DFT results

compound; system; theory; remark; solution energy per gallium atom from β-Ga2O3, releasing monoclinic HfO2 [eV per Ga]; change in the vacuum level difference across the slab relative to the undoped slab (surface closer to the dopants minus surface farther away) [eV]
a free-standing (-111) film of 6 cation layers cut from monoclinic (P21/c) Hf0.5Zr0.5O2; Hf and Zr in alternate planes, bare, doped with 2 Ga for Hf and 1 O vacancy per 44 Å² cell, dopants in the second cation layer; r2SCAN+rVV10; "not checked against measurements; includes a move of the O vacancy to the surface"; 0.998; -0.05